First-principles data

- quartz (silicon dioxide) (P3221, no. 154), fluorine-hydrogen pair (F_i–H_i), charge -1, spin 1/2, about C1 symmetry, nucleus: F with 1 Si at 1.70 Å, part of the defect, 2.55 Å from the atom with the most spin: HSE (remark: this charge is never the stable one) net spin on the atom (in its Voronoi cell) 0.009 electrons, net p spin on the atom (in its PAW sphere) 0.008 electrons
- gas-phase dissociation GaMe(OMe)⁻ → GaMe + OCH3⁻: ωB97M-V//ωB97X-D3(BJ) (remark: not checked against measurements) dissociation energy at 0 K 2.20 eV
- gas-phase dissociation CF2=CFCH=CH2 → C2F3 + C2H3, parent molecule: 1,1,2-trifluoro-1,3-butadiene: r2SCAN-D4//ωB97X-D3(BJ) (remark: not checked against measurements) bond dissociation energy at 0 K 5.06 eV
- amorphous form of InGaZnO4, Zn atom (with a share of the trapped electrons; neighbours O at 1.89 and 2.01 Å; nearest metal Ga at 2.48 Å; 1.63 Å from the defect) at an O vacancy (charge 0; the missing O was bonded to 1 Ga and 2 Zn; nearest metals Zn at 1.6 Å, Ga at 1.7 Å, Zn at 1.8 Å, Zn at 2.7 Å and Zn at 3.3 Å): LAK ΔSCF on r2SCAN geometries (remark: not checked against measurements; a learned potential made the glass) core-level Zn 2p binding-energy shift (relative to its element's mean in the defect-free film) 0.62 eV